{"compound": "Rb2LiGaSb2", "space_group": "Ibam", "method": "r²SCAN+rVV10", "computed electronic band gap [eV]": 0.79}
{"compound": "C11H14N2O4S", "space_group": "P21", "method": "r²SCAN+rVV10 shifted to the HSE06 gap", "RI at 589 nm (vibration direction 28° from a)": 1.69, "index of refraction for b-polarized light (589 nm)": 1.69, "principal index of refraction at λ = 589 nm with vibration direction 19° from c": 1.91}
{"compound": "MnRhAsO6", "space_group": "P-31c", "method": "r²SCAN+U", "per-atom electron population of the occupied As(4p) states": 1.1, "normalized first moment of the occupied As 4p projected density of states about EF [eV]": -6.70, "per-atom electron population of the occupied O(2p) states": 4.9, "normalized first moment of the occupied O 2p projected density of states about EF [eV]": -4.04}
{"compound": "TlAc(BO3)2", "space_group": "C2/c", "method": "hybrid DFT (HSE06)", "computed Eg (direct) [eV]": 2.98, "bandgap calculated with spin–orbit coupling (SOC) [eV]": 2.65, "computed direct gap Eg,dir with spin-orbit coupling included [eV]": 2.97}